DFT results

## O vacancy with added F near the amorphous HfO<sub>2</sub>/amorphous Al<sub>2</sub>O<sub>3</sub> interface, 0.9 Å from interface 1 on the amorphous HfO<sub>2</sub> side
HSE06 results
remark: one site in one model; not checked against measurements
binding energy (positive if bound) relative to interstitial F 5.2 Å into the amorphous HfO2 (Fermi level at the CBM of amorphous HfO2): -2.16 eV